Crystal	System	Theory	Remark	Result
amorphous Ga-Zn mixed oxide with a molar Ga-to-Zn ratio of 5:1	Ga atom (bonded to 4 O; 2.76 Å from the defect) at an O vacancy (charge +2; the missing O was bonded to 3 Ga; nearest metals Ga at 2.2 Å, Ga at 2.4 Å, Ga at 2.5 Å, Ga at 2.5 Å and Ga at 2.8 Å)	HSE06 on r2SCAN geometries	such values missed their lab check; a learned potential made the glass; includes a lasting rearrangement of the glass	nuclear quadrupole coupling constant C_Q of ⁷¹Ga 19.0 MHz
amorphous In-Ga mixed oxide with a molar In-to-Ga ratio of 1:5	Ga atom (bonded to 5 O; 3.05 Å from the defect) at an O vacancy holding one H (charge -1; as H on metal; the missing O was bonded to 3 Ga; nearest metals Ga at 1.6 Å, Ga at 1.8 Å, Ga at 2.5 Å, Ga at 3.4 Å and Ga at 3.6 Å)	DFT-r2SCAN	such values missed their lab check; a learned potential made the glass; metals trap two of the electrons, and in HSE06 such forms are almost never as stable as charge +1; the sign means little, as η is near 1	nuclear quadrupole coupling constant C_Q of ⁷¹Ga 12.3 MHz; quadrupole asymmetry parameter η 0.96
amorphous Ga-Zn mixed oxide with a molar Ga-to-Zn ratio of 1:1	Ga atom (bonded to 4 O; 3.36 Å from the defect) at an O vacancy holding two H (charge +2; as one H on metal and a hydroxyl; the missing O was bonded to 2 Ga and 1 Zn; nearest metals Ga at 1.7 Å, Ga at 1.9 Å, Zn at 2.3 Å, Zn at 2.7 Å and Ga at 3.4 Å)	DFT-r2SCAN	such values missed their lab check; a learned potential made the glass	nuclear quadrupole coupling constant C_Q of ⁷¹Ga 23.9 MHz; quadrupole asymmetry parameter η 0.41
amorphous In-Ga mixed oxide with a molar In-to-Ga ratio of 1:2	Ga atom (bonded to 4 O; 3.73 Å from the defect) at interstitial H (charge -1; as H on metal; nearest metals Ga at 1.6 Å, Ga at 2.0 Å, Ga at 2.9 Å, Ga at 3.0 Å and In at 3.1 Å)	LAK on r2SCAN geometries	such values missed their lab check; a learned potential made the glass; usually not the lowest form at this charge	nuclear quadrupole coupling constant C_Q of ⁷¹Ga -17.4 MHz
amorphous oxide with a metal composition of In:Ga:Zn = 1:3:6	Ga atom (neighbours O at 1.83, 1.85 and 1.92 Å; H at 1.58 Å; nearest metal Ga at 2.94 Å; 1.58 Å from the defect) at an O vacancy holding one H (charge -1; as H on metal; the missing O was bonded to 1 Ga and 3 Zn; nearest metals Ga at 1.8 Å, Zn at 2.0 Å, Zn at 2.0 Å, Zn at 2.6 Å and In at 3.3 Å)	HSE06 on r2SCAN geometries	such values missed their lab check; a learned potential made the glass; it may ionize in a larger cell; metals trap two of the electrons, and in HSE06 such forms are almost never as stable as charge +1	nuclear quadrupole coupling constant C_Q of ⁷¹Ga 11.0 MHz; quadrupole asymmetry parameter η 0.70
amorphous oxide with a metal composition of In:Ga:Zn = 1:4:1	Ga atom (bonded to 4 O at 1.81 to 1.87 Å) (the 3rd highest in coupling of 3 such), defect-free, quenched sample 6	HSE06 on r2SCAN geometries	such values missed their lab check; a learned potential made the glass	nuclear quadrupole coupling constant C_Q of ⁷¹Ga -12.9 MHz
amorphous In-Ga mixed oxide with a molar In-to-Ga ratio of 2:1	Ga atom (bonded to 6 O; 3.42 Å from the defect) at an O vacancy (charge 0; the missing O was bonded to 2 In and 2 Ga; nearest metals Ga at 1.6 Å, Ga at 1.7 Å, In at 2.6 Å, In at 2.8 Å and Ga at 3.4 Å)	DFT-r2SCAN	such values missed their lab check; a learned potential made the glass; includes a lasting rearrangement of the glass	nuclear quadrupole coupling constant C_Q of ⁷¹Ga 6.9 MHz; quadrupole asymmetry parameter η 0.85
amorphous In-Ga-Zn oxide (In:Ga:Zn = 1:2:1)	Ga atom (bonded to 4 O; 3.04 Å from the defect) at an O vacancy holding one H (charge +1; as H on metal; the missing O was bonded to 1 In and 2 Ga; nearest metals Ga at 1.7 Å, In at 2.7 Å, Ga at 2.9 Å, Ga at 3.0 Å and Zn at 3.1 Å)	DFT-r2SCAN	such values missed their lab check; a learned potential made the glass	nuclear quadrupole coupling constant C_Q of ⁷¹Ga 18.8 MHz; quadrupole asymmetry parameter η 0.77
glassy Ga₂O₃	Ga atom (bonded to 5 O; 2.38 Å from the defect) at interstitial H (charge -1; as a hydroxyl; nearest metals Ga at 2.3 Å, Ga at 2.3 Å, Ga at 2.4 Å, Ga at 2.5 Å and Ga at 2.9 Å)	LAK on r2SCAN geometries	such values missed their lab check; a learned potential made the glass; metals trap two of the electrons; includes a lasting rearrangement of the glass	nuclear quadrupole coupling constant C_Q of ⁷¹Ga -17.0 MHz
amorphous In-Ga oxide (In:Ga = 1:1)	Ga atom (bonded to 5 O; 3.93 Å from the defect) at an O vacancy holding two H (charge 0; as two H on metals; the missing O was bonded to 2 In and 1 Ga; nearest metals Ga at 1.7 Å, In at 2.2 Å, In at 2.2 Å, In at 3.6 Å and Ga at 3.7 Å)	DFT-r2SCAN	such values missed their lab check; a learned potential made the glass	nuclear quadrupole coupling constant C_Q of ⁷¹Ga 20.1 MHz; quadrupole asymmetry parameter η 0.76
amorphous oxide with a metal composition of In:Ga:Zn = 3:2:1	Ga atom (bonded to 4 O at 1.83 to 1.92 Å), defect-free, quenched sample 5	HSE06 on r2SCAN geometries	such values missed their lab check; a learned potential made the glass	nuclear quadrupole coupling constant C_Q of ⁷¹Ga 17.1 MHz
amorphous oxide with a metal composition of In:Ga:Zn = 1:1:2	Ga atom (bonded to 4 O; 2.96 Å from the defect) at an O vacancy with one H 2.4 Å away (charge -1; as H on metal; the missing O was bonded to 1 In, 1 Ga and 2 Zn; the metals nearest to the vacant site are Zn at 1.5 Å, Zn at 1.6 Å, In at 2.0 Å, Ga at 3.0 Å and Ga at 3.6 Å)	DFT-r2SCAN	such values missed their lab check; a learned potential made the glass; it may ionize in a larger cell; metals trap two of the electrons, and in HSE06 such forms are almost never as stable as charge +1; includes a lasting rearrangement of the glass	nuclear quadrupole coupling constant C_Q of ⁷¹Ga 32.4 MHz; quadrupole asymmetry parameter η 0.20
amorphous Ga-Zn oxide (Ga:Zn = 2:1)	Ga atom (bonded to 5 O at 1.82 to 2.10 Å), defect-free, quenched sample 3	HSE06 on r2SCAN geometries	such values missed their lab check; a learned potential made the glass; the sign means little, as η is near 1	nuclear quadrupole coupling constant C_Q of ⁷¹Ga 16.2 MHz
amorphous oxide with a metal composition of In:Ga:Zn = 2:3:1	Ga atom (bonded to 4 O at 1.82 to 1.87 Å), defect-free, quenched sample 8	DFT-r2SCAN	such values missed their lab check; a learned potential made the glass	nuclear quadrupole coupling constant C_Q of ⁷¹Ga 16.9 MHz; quadrupole asymmetry parameter η 0.71
amorphous InGaZnO4 of low density (5.53 g/cm³)	Ga atom (bonded to 4 O; 3.93 Å from the defect) at two interstitial H from a split H2 (charge 0; as one H on metal and a hydroxyl; the metals nearest to either H are Zn at 1.7 Å, Zn at 1.7 Å, Zn at 2.3 Å, Ga at 2.4 Å and Ga at 2.6 Å)	HSE06 on r2SCAN geometries	such values missed their lab check; a learned potential made the glass	nuclear quadrupole coupling constant C_Q of ⁷¹Ga 20.1 MHz